Simulation summary

With GGA-PBEsol, we obtain for CdNa (Pmmn, orthorhombic) an a of 3.138 Å, a length of lattice vector b of 5.157 Å, a unit-cell parameter c of 5.954 Å, a ρ<sub>calc</sub> of 4.667 g/cc, a mean distance to the closest neighbouring atom of 3.137 Å and a shortest Na nearest-neighbour distance of 3.137 Å.
With GGA-PBEsol, we obtain for a free-standing 2D crystal of Br<sub>2</sub>Co (uniaxial ε = +2.4% along the shortest lattice translation) a mean distance to the closest neighbouring atom of 2.521 Å, a distance between the outermost atomic planes of 2.841 Å, a shortest Co nearest-neighbour distance of 2.521 Å, a maximum first-shell bond length around cobalt of 2.546 Å and an in-plane transverse strain of -1.280 %.
With PBE+U, we obtain for AgCrF<sub>3</sub> (I4/mcm, tetragonal) (spin-paired calculation) (remark: doubtful: it includes the strain energy of another functional's geometry) an energy relative to the FM-initialized state of 4120 meV per Cr atom.
With r2SCAN meta-GGA, we obtain for MnP-type NiSi (Pnma) a near-Fermi-level density of states (DOS, window half-width ≈ 0.2 eV) of 0.243 states/eV per atom.